crystal	case	theory	remark	isotropic ³¹P hyperfine coupling a [MHz]	axial ³¹P hyperfine coupling b (A∥ = a + 2b) [MHz]
ZB InP	In on the P site (InP), charge +1, spin 3/2, about Td symmetry, nucleus: P with 4 In at 2.55 to 2.56 Å, 8.38 Å from the atom with the most spin, mean of 12 alike	PBEsol on HSE06 geometries	the isotropic part lacks core polarization; in a test radical the isotropic part was over 25% off the all-electron value	7.94	1.99